Calculated properties

According to r²SCAN+rVV10, uncharged 180° DW, SnS-type monolayer SnGeS2, top Ge+S, bottom Sn+S (started on a row with a lower metal, two walls per 10 cells) (remark: not checked against measurements; the wall may be at a saddle, and functionals differ widely) has a domain wall energy (negative if stripe domains are favored) of 126.83 meV/Å, a domain-wall width estimated from the steepest between-row gradient of 3.9 Å and a ratio of the peak polar displacement between domain walls to that of the monodomain layer of 1.
At the r²SCAN+rVV10 level, uncharged 180° DW, SnS-type monolayer PbSnSe2, top Sn+Se, bottom Pb+Se (domain period of 6 cells (two walls), walls started on rows of upper-side metal atoms) (remark: not checked against measurements; the wall may be at a saddle, and functionals differ widely) shows a domain wall energy (negative if stripe domains are favored) of 13.81 meV/Å and a ratio of the peak polar displacement between domain walls to that of the monodomain layer of 0.64.